r2SCAN+rVV10 gives KAl2(PO4)2F·4H2O (space group Pba2, orthorhombic) an electron mass (along b) of 0.57 m_e, an electron mass (along c) of 0.57 m_e and an electron mass (along a) of 0.58 m_e.
r2SCAN+U+rVV10 predicts that KMnBr3 (space group Pnma, orthorhombic) has an electron mass (along b) of 0.72 m_e and an electron mass (along a) of 3.0 m_e.